{"formula": "trigonal PbCoOsO6 (lead cobalt osmium oxide)", "sg": "P312", "xc": "r2SCAN+U", "formation energy per atom [eV/atom]": -1.22}
{"formula": "triclinic Au5In2Ga intermetallic", "sg": "P1", "xc": "DFT-r2SCAN", "formation energy per atom [eV/atom]": -0.16}
{"formula": "La2SeF4", "sg": "P42/mnm", "xc": "DFT-r2SCAN", "formation energy per atom [eV/atom]": -3.98}
{"formula": "Ba2Cu4Sb3As", "sg": "P-4m2", "xc": "DFT-r2SCAN", "formation energy per atom [eV/atom]": -0.55}
{"formula": "hexagonal LaAgAs (lanthanum silver arsenide)", "sg": "P63/mmc", "xc": "DFT-r2SCAN", "formation energy per atom [eV/atom]": -0.92}
{"formula": "hexagonal Zr3Ir2AuZn3 intermetallic", "sg": "P-62m", "xc": "DFT-r2SCAN", "formation energy per atom [eV/atom]": -0.71}
{"formula": "RhZnSn", "sg": "P4/nmm", "xc": "DFT-r2SCAN", "formation energy per atom [eV/atom]": -0.35}
{"formula": "tetragonal KOsP (potassium osmium phosphide)", "sg": "P4/nmm", "xc": "r2SCAN+rVV10", "formation energy per atom [eV/atom]": -0.40}
{"formula": "Hg4MnSe5", "sg": "I-4", "xc": "r2SCAN+rVV10", "formation energy per atom [eV/atom]": -0.36}
{"formula": "orthorhombic Ca6Mg5Ga intermetallic", "sg": "Immm", "xc": "DFT-r2SCAN", "formation energy per atom [eV/atom]": -0.15}
{"formula": "Cs3MoBr6", "sg": "P21/c", "xc": "r2SCAN+U+rVV10", "formation energy per atom [eV/atom]": -1.60}
{"formula": "monoclinic Mg2Cu2Zn intermetallic", "sg": "C2/c", "xc": "DFT-r2SCAN", "formation energy per atom [eV/atom]": -0.11}